Calculated properties

Compound	Symmetry	Theory	ΔEf [eV/atom]
LaYAu4Tl2 intermetallic	No. 166	r2SCAN	-0.6
cesium thallium bismuth bromide (Cs2TlBiBr6)	No. 225	r2SCAN+rVV10	-1.4